{"formula": "tetragonal ZrAlCN", "sg": "P4/mmm", "case": "biaxial ε∥ = +0.75%, (001) plane", "xc": "DFT (PBE)", "remark": "without LO-TO splitting", "top optical phonon [cm-1]": 596}